DFT results

1. cubic germanium monoselenide, p-type transport: r2SCAN + SOC (remark: The undoped crystal's own electrons and holes change the coefficient by 10 μV/K or more up to 10¹⁸ per cm³ at 300 K, up to 10¹⁹ at 600 K and up to 10¹⁹ at 900 K, and the second set's often at heavier doping and lower temperature too. Those values hang on the gap, and on giving electrons and holes the same relaxation time. r2SCAN usually makes a gap too narrow. HSE06 gives these bands a gap of 0.14 eV) absolute Seebeck coefficient S(T = 300 K) at doping level N = 1e+18 cm⁻³ 106 μV/K, absolute Seebeck coefficient S(T = 300 K) at doping level N = 1e+19 cm⁻³ 84 μV/K, absolute Seebeck coefficient S(T = 300 K) at doping level N = 1e+20 cm⁻³ 41 μV/K
2. BaLaAgSeS2 in #63, conduction-band electrons: HSE06 + SOC absolute Seebeck coefficient S(T = 300 K) at doping level N = 1e+18 cm⁻³ -475 μV/K, absolute Seebeck coefficient S(T = 300 K) at doping level N = 1e+19 cm⁻³ -279 μV/K, absolute Seebeck coefficient S(T = 300 K) at doping level N = 1e+20 cm⁻³ -109 μV/K, absolute Seebeck coefficient S(T = 300 K) at doping level N = 1e+21 cm⁻³ -27 μV/K
3. Sr2LuNbO6 in P21/c, electrons: HSE06 + SOC absolute Seebeck coefficient S(T = 300 K) at doping level N = 1e+18 cm⁻³ -513 μV/K, absolute Seebeck coefficient S(T = 300 K) at doping level N = 1e+19 cm⁻³ -322 μV/K, absolute Seebeck coefficient S(T = 300 K) at doping level N = 1e+20 cm⁻³ -184 μV/K, absolute Seebeck coefficient S(T = 300 K) at doping level N = 1e+21 cm⁻³ -98 μV/K
4. AuNb(PO4)2 in #12, conduction-band electrons: HSE06 + SOC absolute Seebeck coefficient S(T = 300 K) at doping level N = 1e+18 cm⁻³ -571 μV/K, absolute Seebeck coefficient S(T = 300 K) at doping level N = 1e+19 cm⁻³ -373 μV/K, absolute Seebeck coefficient S(T = 300 K) at doping level N = 1e+20 cm⁻³ -181 μV/K, absolute Seebeck coefficient S(T = 300 K) at doping level N = 1e+21 cm⁻³ -79 μV/K